When In2GeSe (I-42d, #122) (start: HSE06, carriers: electrons) is calculated with G₀W₀@HSE06, with spin-orbit coupling where it matters, at 300 K, the G0W0 electron density-of-states effective mass is 0.04 m0.

When InCd2AgSe4 (I-42m, #121) (start: r²SCAN, carriers: both) is calculated with G₀W₀@r2SCAN, with spin-orbit coupling where it matters, at 300 K, the G0W0 electron density-of-states effective mass is 0.10 m0 and the G0W0 hole density-of-states effective mass is 0.68 m0.

When AgSrP (P6_3/mmc, #194) (start: r²SCAN, carriers: electrons) is calculated with G₀W₀@r2SCAN, with spin-orbit coupling where it matters, at 300 K, the G0W0 electron density-of-states effective mass is 0.11 m0.